First-principles data

Crystal & Space group & Theory & Result \\
\hline
C2CsNiRb & P-6m2, #187 & MACE-MPA-0 (machine-learned potential) & cell volume per atom 26.2 Å³/atom \\
Al2Co5Ni & I4/mmm, #139 & HSE06 hybrid DFT & calculated E_gap 0.00 eV \\